Calculated properties

hybrid DFT (HSE06) predicts that a cobalt–zinc defect pair (Co_{i}–Zn_{Si}) in Si (silicon) (total magnetization (μB): 0 for q = +1, 1 for q = 0) (remark: may be a broken-symmetry spin state; the spin is unsure; the carrier changes its orbital on the way; such barriers missed their lab check, and real ones can be far lower) has a Marcus electron-capture barrier, q = +1 of 2.13 eV, a ΔEb for hole capture, q = 0 (classical, from potential energy curves along the configuration coordinate) of 0.00 eV and a hole capture barrier from Marcus theory (initial charge state 0) of 0.00 eV.

hybrid DFT (HSE06) predicts that a carbon–magnesium defect pair (C_{i}–Mg_{Si}) in 4H-silicon carbide (at the k site of the Si sublattice, magnetization 0 μB (charge state +2) and 1 μB (charge state +1), metastable geometry in charge state +1) (remark: the same atoms are lower as another defect; such barriers missed their lab check, and real ones can be far lower) has a Marcus electron-capture barrier, q = +2 of 1.21 eV, a ΔEb for hole capture, q = +1 (classical, from potential energy curves along the configuration coordinate) of 0.12 eV and a hole capture barrier from Marcus theory (initial charge state +1) of 0.10 eV.

hybrid DFT (HSE06) gives a substitutional yttrium impurity at the indium site in bixbyite indium oxide (6-fold O-coordinated In site, mean distance 2.19 Å, total magnetic moment 1 μB for q = +1 and 0 μB for q = 0) (remark: from an extrapolated curve; such barriers missed their lab check, and real ones can be far lower) a Marcus electron-capture barrier, q = +1 of 0.44 eV.

DFT (r2SCAN) gives a vacancy–nitrogen defect pair (V_{Ga}–N_{O}) in β-gallium oxide (Ga site: 4-fold O coordination, mean distance 1.84 Å, O site: 3-fold Ga coordination, mean distance 1.87 Å, net moment 2 μB (q = 0) and 1 μB (q = -1)) (remark: one charge is never the lowest (negative U); the host also self-traps holes; such barriers missed their lab check, and real ones can be far lower) a hole capture barrier from Marcus theory (initial charge state -1) of 0.06 eV.

DFT (r2SCAN) gives a vacancy of Ga in zinc-blende GaP (space group F-43m) (net spin 2 μB at charge -1 and 1 μB at charge -2) (remark: the carrier changes its orbital on the way; such barriers missed their lab check, and real ones can be far lower) a Marcus electron-capture barrier, q = -1 of 1.89 eV and a hole capture barrier from Marcus theory (initial charge state -2) of 0.42 eV.

DD-r²SCAN gives a substitutional zirconium impurity at the magnesium site in MgO (magnesium oxide) (total magnetization (μB): 0 for q = +2, 1 for q = +1) (remark: the carrier changes its orbital on the way; such barriers missed their lab check, and real ones can be far lower) a Marcus electron-capture barrier, q = +2 of 0.32 eV.

HISS gives C on La's site in hexagonal La2O3 (space group P-3m1) (net spin 1 μB at charge -2 and 2 μB at charge -3, in a metastable form at charge -2) (remark: one charge is never the lowest (negative U); the same atoms are lower as another defect; the carrier changes its orbital on the way; one vibration describes it poorly; the host also self-traps holes; such barriers missed their lab check, and real ones can be far lower) a hole capture barrier from Marcus theory (initial charge state -3) of 1.34 eV.

DD-r²SCAN predicts that Os on Cd's site in zinc-blende CdTe (space group F-43m) (net spin 0 μB at charge +2 and 1 μB at charge +1) (remark: such barriers missed their lab check, and real ones can be far lower) has a Marcus electron-capture barrier, q = +2 of 0.87 eV, a ΔEb for hole capture, q = +1 (classical, from potential energy curves along the configuration coordinate) of 0.07 eV and a hole capture barrier from Marcus theory (initial charge state +1) of 0.06 eV.